Crystal, Space group, System, Method, Remark, Result
gallium at the coincidence-lattice interface between the (001) faces of Mo and TiN, -, "0.79 nm² of interface per solute atom, surface cell ratio 8:9, relative rotation 45°, residual TiN strain -0.7% / -0.7%", r²SCAN, "not checked against measurements; an idealized interface, with no sites tried inside the TiN", "surface segregation energy, substitutional solute in bulk Mo to the TiN fracture surface, negative if bound 0.91 eV"
parallel bilayer of CdI2-type ZnBr2 on HfSe2 in AbC AbC stacking, -, "stacking listed bottom to top, anions in uppercase, layers strained to a common in-plane lattice constant", rev-vdW-DF2, not checked against measurements, theoretical VBM–CBM gap 0.5 eV
amorphous oxide of Ga and Zn in the atomic ratio 1:2, -, "Zn atom (bonded to 4 O at 1.91 to 2.08 Å), no defects, quench #5", LAK on r²SCAN geometries, such values missed their lab check; a learned potential made the glass, QCC C_Q for Zn-67 21.8 MHz
"reaction of Ti(C6H6)2(g) with 2 SiH4(g) to give TiSi2(s), C6H6(g), 3 C2H2(g) and 4 H2(g)", -, -, ωB97M(2) with measured sublimation enthalpies and rev-vdW-DF2's formation energy of the solid, the same calculation in ωB97M-V missed its lab check, enthalpy change of the reaction at 298 K 4.35 eV
amorphous In-Ga-Zn oxide (In:Ga:Zn = 2:1:2), -, metal atom (of those within 4 Å) whose 1s level changes most at an O vacancy (charge +2), HSE06 on r²SCAN geometries, "such values missed their lab check, which had only other elements; a learned potential made the glass; some sites include a lasting rearrangement of the glass", ¹¹⁵In C_Q magnitude (mean of the 3 sites with 6 O neighbors) 243 MHz
Si2H6 at Si-terminated WSi2(112) (tetragonal polymorph) precovered by 4.0 N(CH3)2 per nm², -, in-plane cell area 1.24 nm², rev-vdW-DF2, -, adsorbate net charge from Bader charge analysis 0.00 e; adsorption-induced work function change 0.06 eV; wavenumber of the stiffest harmonic adsorbate mode 2159 cm-1
OH-terminated α-cristobalite SiO2(101) with 4.9 single Si-OH groups per nm², -, "band of the symmetric Si-C stretch of CH3 bonded to Si (mixed with the symmetric Si-O stretch of O bonded to two Si; one mode per cell) at the reacting site before the step O-SiMe3* + GaMe3 → O-GaMe2* + SiMe4 (earlier: SiMe3(NMe2) binds at O-H and loses NMe2 as HNMe2), in-plane cell area of 1.6 nm²", PBEsol, "such values missed their lab check in r2SCAN+rVV10; less sure, as it couples to atoms that were held", harmonic frequency 586 cm-1
Si3Ge (P-4m2) doped with arsenic to 3.8×10²⁰ cm⁻³ (1.04% of the silicon sites), -, "chemically ordered alloy, neutral supercell dopants, site coordinated by 2 Si + 2 Ge, host r2SCAN lattice constants, mm2 site symmetry, SOC neglected", HSE06 on r²SCAN geometries, "this method missed its lab check; another form is close in energy, and other methods may prefer it", theoretical shift in bandgap energy from the undoped to the doped crystal (host-like band edges) -0.019 eV
NbAl3, I4/mmm, "bound He–vacancy pair, with the vacancy on the Al site,, He–vacancy complex on the most favourable inequivalent Al site, first shell 4 Nb and 8 Al, with vacancy formation, He drawn from the gas phase, Al reservoir the pure element", RPBE on rescaled r²SCAN geometries, not checked against measurements, energy of solution ΔE_sol (ZPE not included) 3.66 eV; energy of solution corrected for zero-point vibrations using r2SCAN frequencies 3.72 eV
gaseous CuCp(thf), -, name: (cyclopentadienyl)(tetrahydrofuran)copper, binary-encounter-Bethe (BEB) theory on G0W0 levels//ωB97X-D3(BJ), not checked against measurements, 8 eV total electron ionisation (EI) cross-section 0.342 Å²; 10 eV total electron ionisation (EI) cross-section 1.17 Å²; 12 eV total electron ionisation (EI) cross-section 2.14 Å²; 15 eV total electron ionisation (EI) cross-section 4.97 Å²; 20 eV total electron ionisation (EI) cross-section 10.6 Å²; 30 eV total electron ionisation (EI) cross-section 19.3 Å²
Al3Sc, Pm-3m, "Br migration by the interstitial mechanism, at rest Br takes a site of Al and pushes that atom out, under 1 bar each of HBr and H2, as if the solution stayed dilute and no compound formed", r²SCAN + harmonic transition-state theory, "not checked against measurements; the small cell strains the saddle, raising its energy", log10 permeability in atoms/(m·s) at 100 °C -68.3; log10 permeability in atoms/(m·s) at 400 °C -30.2; log10 permeability in atoms/(m·s) at 800 °C -12.5
the gas-phase protolysis NbH3Cp2 + HCOOH → NbH3(HCOO)Cp + CpH, -, -, PW6B95-D3(BJ)//ωB97X-D3(BJ), "the same calculation in ωB97M-V missed its lab check on activation energies; part of the path wasn't followed, so the barrier may be higher", "enthalpy of activation at 298 K (singlet pathway, from separated reactants) 161.8 kJ mol⁻¹"